First-principles data

Formula & System & Functional & Remark & Result \\
\hline
hydroxylated (-111) surface of monoclinic ZrO2, with 4.5 bridging OH groups per nm² & reaction O-H* + MoCl5 → O-MoCl4* + HCl at a full inhibitor layer of acetylacetone (enol) (bound by Hacac + OH* → C5H7O2* + H2O; 3.0 per nm²), less one molecule per cell,, slab cell with a surface area of 1.33 nm² & rev-vdW-DF2//r2SCAN+rVV10 & not checked against measurements; from a constrained structure, not a true saddle; the reference layer relaxed to a lower form; the top may be a constrained point on the way into the layer & ETS relative to the separated reactants -0.08 eV; change in transition-state energy due to the inhibitor (inhibited − uninhibited, most favorable site on each) 1.62 eV \\
bare Ru(0001) & reaction [C6H17N2Si]* + Ru(dmpd)2 → dmpd* + [C6H17N2Si]Ru(dmpd)* (Ru(dmpd)2 = bis(2,4-dimethylpentadienyl)ruthenium) at a full inhibitor layer of bis(dimethylamino)dimethylsilane (bound by SiMe2(NMe2)2 → SiC6H17N2* + ½ H2; 1.9 per nm²), 1.57 nm² cell & rev-vdW-DF2//r2SCAN+rVV10 & not checked against measurements; from a constrained structure, not a true saddle & ETS relative to the separated reactants 3.16 eV; ΔE‡ (from the adsorbed state) 3.81 eV \\
amorphous SiO2 with 4.1 OH/nm² & reaction O-H* + Si(nPr)(OMe)3 → O-Si(nPr)(OMe)2* + MeOH (Si(nPr)(OMe)3 = trimethoxy(propyl)silane), slab cell with a surface area of 1.45 nm² & ωB97M-V//r2SCAN+rVV10 with a CCSD(T) cluster correction & r2SCAN+rVV10 missed its lab check on barriers; one patch of a glass that a learned potential made; the slab has a lower form & ETS relative to the separated reactants 0.04 eV \\
amorphous HfO2 with 6.7 OH/nm² & reaction O-H* + HfCl4 → O-HfCl3* + HCl at a full inhibitor layer of butylphosphonic acid (bound by BuPO3H2 + OH* → PC4H10O3* + H2O; 3.3 per nm²), less one molecule per cell,, slab cell with a surface area of 1.19 nm² & HSE06-D3(BJ)//r2SCAN+rVV10 & not checked against measurements; an unconfirmed saddle; one patch of a glass that a learned potential made & ETS relative to the separated reactants -1.77 eV; ΔE‡ (from the adsorbed state) 0.19 eV; change in transition-state energy due to the inhibitor (inhibited − uninhibited, most favorable site on each) -0.01 eV \\
bare W(110) & reaction Ru(tmm)(CO)3 → Ru(tmm)(CO)2* + CO* (Ru(tmm)(CO)3 = tricarbonyl(trimethylenemethane)ruthenium) at a full inhibitor layer of acetic acid (bound by AcOH → C2H3O2* + ½ H2; 7.4 per nm²), less one molecule per cell,, 1.48 nm² cell & rev-vdW-DF2//r2SCAN+rVV10 & not checked against measurements; a lower path may exist; an unconfirmed saddle; the inhibitors move aside, over an unknown barrier & ETS relative to the separated reactants 2.19 eV; ΔE‡ (from the adsorbed state) 2.44 eV; change in transition-state energy due to the inhibitor (inhibited − uninhibited, most favorable site on each) 7.11 eV \\
non-crystalline SiCN hydrogenated to 39 at.% H (cell formula Si36N22C28H54) & reaction Si-C + H2 → Si-H + H-C of one molecule with one Si-C bond, single representative site, bond length 1.85 Å, nearest neighbors 1 H, 1 N and 2 C for the attacked Si and 1 H and 3 Si for the leaving C, whose other bonds lie at 106°, 110° and 116° to the breaking bond & rev-vdW-DF2 on r2SCAN+rVV10 geometries & barely checked against measurements; the glass is a bond-switching model; other bonds change too; probably about 0.2 eV too low, to judge by coupled cluster on molecules & barrier height ΔE‡ relative to the infinitely separated molecule and glass 3.10 eV; reaction barrier measured from the molecule's most stable state beside the bond 3.20 eV \\
amorphous Al2O3 with 7.2 OH/nm² & reaction MoCl5 → MoCl4* + Cl* at a full inhibitor layer of trichloro(propyl)silane (bound by Si(nPr)Cl3 + H* → SiC3H7Cl2* + HCl; 2.7 per nm²), slab cell with a surface area of 1.11 nm² & r2SCAN+rVV10 & not checked against measurements; from a constrained structure, not a true saddle; one patch of a glass that a learned potential made; the slab has a lower form & ETS relative to the separated reactants 0.67 eV; ΔE‡ (from the adsorbed state) 1.50 eV; change in transition-state energy due to the inhibitor (inhibited − uninhibited, most favorable site on each) 2.43 eV \\
clean (001) surface of C54-type TiSi2 & reaction aniline → NHPh* + H* (by N-H scission, with further changes of bonds), slab cell with a surface area of 1.57 nm² & RPBE//r2SCAN+rVV10 & r2SCAN+rVV10 missed its lab check on barriers; other bonds change too; the slab has a lower form & ETS relative to the separated reactants 0.90 eV \\
bare TiN(100) slab & reaction Ru(tmm)(CO)3 → Ru(tmm)(CO)2* + CO* (Ru(tmm)(CO)3 = tricarbonyl(trimethylenemethane)ruthenium) at a full inhibitor layer of hexanethiol (bound by HexSH → C6H13S* + ½ H2; 5.6 per nm²), less one molecule per cell,, slab cell with a surface area of 1.78 nm² & optB88-vdW//r2SCAN+rVV10 & not checked against measurements; a higher saddle may lie on the way; from a constrained structure, not a true saddle & ETS relative to the separated reactants 1.69 eV; change in transition-state energy due to the inhibitor (inhibited − uninhibited, most favorable site on each) 2.26 eV \\
non-crystalline SiOₓ of composition x = 1.5 (Si44O66 cell) & reaction Si-O + HF → Si-F + H-O of one molecule with one Si-O bond, attack on Si bonded to 3 O and 1 Si at one representative 1.63 Å bond, leaving O bonded to 2 Si, 146° bond angle at that O & r2SCAN+rVV10 & barely checked against measurements; the glass is a bond-switching model; probably about 0.2 eV too low, to judge by coupled cluster on molecules & barrier height ΔE‡ relative to the infinitely separated molecule and glass 1.05 eV; reaction barrier measured from the molecule's most stable state beside the bond 1.48 eV \\
clean copper (111) surface & reaction HfCl4 → HfCl3* + Cl* at a full inhibitor layer of (dimethylamino)dimethyl(octyl)silane (bound by SiMe2(nOct)(NMe2) → SiC12H28N* + ½ H2; 1.3 per nm²), less one molecule per cell,, slab cell with a surface area of 1.48 nm² & optB88-vdW//r2SCAN+rVV10 & not checked against measurements & ETS relative to the separated reactants -1.13 eV; ΔE‡ (from the adsorbed state) 0.23 eV; change in transition-state energy due to the inhibitor (inhibited − uninhibited, most favorable site on each) -0.43 eV; reaction energy from the separated reactants to the adsorbed products -1.14 eV \\
amorphous carbon hydrogenated to 36 at.% H (model composition C96H54) & reaction C=C + HF → C(F)-CH of one molecule with one C=C bond, at one 1.35 Å bond picked for a low transition state, with the attacked C bonded to 3 C, and the double bond's other C to 3 C at angles of 109° and 115° to the bond & PBE0-D3(BJ) on r2SCAN+rVV10 geometries & barely checked against measurements; the glass is a bond-switching model; probably about 0.2 eV too low, to judge by coupled cluster on molecules & barrier height ΔE‡ relative to the infinitely separated molecule and glass 0.96 eV; reaction barrier measured from the molecule's most stable state beside the bond 1.31 eV \\
β-Si3N4(0001) with 6.0 OH/nm² and 6.0 NH/nm² & reaction O-H* + HfI4 → O-HfI3* + HI, slab cell with a surface area of 1.50 nm² & HSE06-D3(BJ)//r2SCAN+rVV10 & r2SCAN+rVV10 missed its lab check on barriers; a lower path may exist; the slab has a lower form & ETS relative to the separated reactants -0.21 eV \\
Si-rich a-SiN:H with 13 at.% H (Si52N56H16 model) & reaction Si-N + H2O → Si-OH + H-N of one molecule with one Si-N bond, minimum over the sampled bonds of this type & PBE0-D3(BJ) on r2SCAN+rVV10 geometries & barely checked against measurements; the glass is a bond-switching model; probably about 0.2 eV too low, to judge by coupled cluster on molecules & barrier height ΔE‡ relative to the infinitely separated molecule and glass -0.15 eV \\
glassy phosphosilicate network of composition Si32P4O74 with 0.125 P atoms per Si & reaction P-O + H2 → P-H + H-O of one molecule with one P-O bond, one bond selected for low product energy, r = 1.58 Å, CN(attacked P) = 4 O, CN(leaving O) = 1 P + 1 Si, angle at the leaving atom 147° & r2SCAN+rVV10 & barely checked against measurements; the glass is a bond-switching model; probably about 0.2 eV too low, to judge by coupled cluster on molecules; the highest of 2 saddles; the H passes by way of another atom; a higher saddle may lie on the way & barrier height ΔE‡ relative to the infinitely separated molecule and glass 2.09 eV; reaction barrier measured from the molecule's most stable state beside the bond 2.13 eV \\
amorphous WO3 with 4.1 OH/nm² (model of the native oxide on W) & reaction O-[C4H13NSi]* + HfCl4 → O-HfCl3* + [C4H13NSi]Cl at a full inhibitor layer of bis(dimethylamino)dimethylsilane (bound by SiMe2(NMe2)2 + 2 H* → SiC4H13N* + C2H7N; 2.0 per nm²), less one molecule per cell,, slab cell with a surface area of 1.46 nm² & r2SCAN+rVV10 & not checked against measurements; one patch of a glass that a learned potential made; the product isn't quite the equation's & ETS relative to the separated reactants 1.15 eV; ΔE‡ (from the adsorbed state) 3.21 eV; reaction energy from the separated reactants to the adsorbed products -0.59 eV \\
borophosphosilicate glass with three B and two P to 14 Si (modelled as Si28B6P4O75) & reaction B-O + NH3 → B-NH2 + H-O of one molecule with one B-O bond, at one 1.37 Å bond picked for a low transition state, with the attacked B bonded to 3 O, and the leaving O to 1 B and 1 Si at an angle of 144° to the bond & PBE0-D3(BJ) on r2SCAN+rVV10 geometries & barely checked against measurements; the glass is a bond-switching model; other bonds change too; probably about 0.2 eV too low, to judge by coupled cluster on molecules; the highest of 3 saddles & barrier height ΔE‡ relative to the infinitely separated molecule and glass 0.46 eV; reaction barrier measured from the molecule's most stable state beside the bond 0.99 eV \\
clean molybdenum (110) surface & reaction SiH3(NiPr2) → SiH3* + NiPr2* (SiH3(NiPr2) = (diisopropylamino)silane) at a full inhibitor layer of butanethiol (bound by BuSH → C4H9S* + ½ H2; 5.9 per nm²), less one molecule per cell,, slab cell with a surface area of 1.54 nm² & optB88-vdW//r2SCAN+rVV10 & not checked against measurements; from a constrained structure, not a true saddle; the inhibitors move aside, over an unknown barrier & ETS relative to the separated reactants 2.18 eV; ΔE‡ (from the adsorbed state) 2.83 eV; change in transition-state energy due to the inhibitor (inhibited − uninhibited, most favorable site on each) 4.40 eV \\
a-SiO2 with OH:Si = 1:6 (Si36O75H6 cell) & reaction Si-O + H2O → Si-OH + H-O of one molecule with one Si-O bond, for one representative 1.62 Å Si–O bond, attacked Si coordinated by 4 O, leaving O by 2 Si, Si–O–Si angle 142° & r2SCAN+rVV10 & barely checked against measurements; the glass is a bond-switching model; probably about 0.2 eV too low, to judge by coupled cluster on molecules & barrier height ΔE‡ relative to the infinitely separated molecule and glass 1.14 eV; reaction barrier measured from the molecule's most stable state beside the bond 1.88 eV \\
Cu2O(100) with 5.6 bridging OH/nm² (model of native copper oxide) & reaction O-H* + Hf(NMe2)4 → O-Hf(NMe2)3* + HNMe2 (Hf(NMe2)4 = tetrakis(dimethylamido)hafnium) at a full inhibitor layer of aniline (bound by aniline + OH* → C6H6N* + H2O; 4.2 per nm²), slab cell with a surface area of 1.43 nm² & r2SCAN+rVV10 & not checked against measurements; from a constrained structure, not a true saddle & ETS relative to the separated reactants 3.61 eV; ΔE‡ (from the adsorbed state) 4.35 eV \\
bare WC(0001), ending in W & reaction Ru(EtCp)2 → C14H17Ru* + H* (by C-H scission; Ru(EtCp)2 = bis(ethylcyclopentadienyl)ruthenium) at a full inhibitor layer of aniline (bound by aniline → C6H6N* + ½ H2; 3.4 per nm²), slab cell with a surface area of 0.88 nm² & rev-vdW-DF2//r2SCAN+rVV10 & not checked against measurements; an unconfirmed saddle; other bonds change too & ETS relative to the separated reactants 0.74 eV; change in transition-state energy due to the inhibitor (inhibited − uninhibited, most favorable site on each) 3.21 eV \\
amorphous TiO2 with 4.1 OH per nm² & reaction O-[C6H11]* + MoCl5 → O-MoCl4* + [C6H11]Cl at a full inhibitor layer of 3-hexyne (bound by hexyne + H* → C6H11*; 2.7 per nm²), less one molecule per cell,, 1.46 nm² cell & HSE06-D3(BJ)//r2SCAN+rVV10 & not checked against measurements; an unconfirmed saddle; one patch of a glass that a learned potential made & ETS relative to the separated reactants 0.04 eV; ΔE‡ (from the adsorbed state) 1.48 eV \\
amorphous HfSiO4 & reaction Si-O + H2O → Si-OH + H-O of one molecule with one Si-O bond, at one 1.68 Å bond picked for a low product, with the attacked Si bonded to 4 O, and the leaving O to 2 Si at an angle of 130° to the bond & rev-vdW-DF2 on r2SCAN+rVV10 geometries & barely checked against measurements; a learned potential made the glass; other bonds change too; probably about 0.2 eV too low, to judge by coupled cluster on molecules; the search is unsure in glasses with a metal & barrier height ΔE‡ relative to the infinitely separated molecule and glass 1.86 eV \\
Si40O40N18C10H14 model of amorphous SiOCN with 11 at.% hydrogen & reaction Si-O + H2O → Si-OH + H-O of one molecule with one Si-O bond, minimum over the sampled bonds of this type & r2SCAN+rVV10 & barely checked against measurements; the glass is a bond-switching model; probably about 0.2 eV too low, to judge by coupled cluster on molecules & barrier height ΔE‡ relative to the infinitely separated molecule and glass 0.23 eV \\
wurtzite CoO(0001) with 5.7 bridging OH per nm² (a model of native cobalt oxide) & reaction MoCl5 → MoCl4* + Cl* at a full inhibitor layer of aniline (bound by aniline + OH* → C6H6N* + H2O; 3.6 per nm²), slab cell with a surface area of 1.40 nm² & rev-vdW-DF2//r2SCAN+rVV10 & not checked against measurements; its electronic state is in doubt; the top may be a constrained point on the way into the layer; this method nearly closes the oxide's gap & ETS relative to the separated reactants -0.99 eV; change in transition-state energy due to the inhibitor (inhibited − uninhibited, most favorable site on each) 2.74 eV \\
Si2N2O in non-crystalline form & reaction Si-O + H2O → Si-OH + H-O of one molecule with one Si-O bond, minimum over the sampled bonds of this type & r2SCAN on r2SCAN+rVV10 geometries & barely checked against measurements; a learned potential made the glass; probably about 0.2 eV too low, to judge by coupled cluster on molecules; the attacked bond doesn't fully break & barrier height ΔE‡ relative to the infinitely separated molecule and glass 0.12 eV \\
organosilica glass (SiCOH) with equimolar CH3 and Si (model composition Si22C22O33H66) & reaction Si-O + HBr → Si-Br + H-O of one molecule with one Si-O bond, minimum over the sampled bonds of this type & r2SCAN+rVV10 & barely checked against measurements; the glass is a bond-switching model; probably about 0.2 eV too low, to judge by coupled cluster on molecules & barrier height ΔE‡ relative to the infinitely separated molecule and glass 0.77 eV \\
organosilicate glass (SiCOH) with two methyl groups to three Si (modelled as Si27C18O45H54) & reaction Si-CH3 + H2S → Si-SH + CH4 of one molecule with one Si-CH3 bond, lowest found in a search over such bonds & PBE0-D3(BJ) on r2SCAN+rVV10 geometries & barely checked against measurements; the glass is a bond-switching model; probably about 0.2 eV too low, to judge by coupled cluster on molecules & barrier height ΔE‡ relative to the infinitely separated molecule and glass 2.04 eV \\
clean platinum (111) surface & reaction Hf(NMe2)4 → C8H23HfN4* + H* (by C-H scission; Hf(NMe2)4 = tetrakis(dimethylamido)hafnium) at a full inhibitor layer of bis(dimethylamino)dimethylsilane (bound by SiMe2(NMe2)2 → SiC6H17N2* + ½ H2; 1.2 per nm²), less one molecule per cell,, slab cell with a surface area of 1.67 nm² & r2SCAN+rVV10 & not checked against measurements & ETS relative to the separated reactants -2.48 eV; ΔE‡ (from the adsorbed state) 0.99 eV; change in transition-state energy due to the inhibitor (inhibited − uninhibited, most favorable site on each) 1.05 eV; reaction energy from the separated reactants to the adsorbed products -3.60 eV \\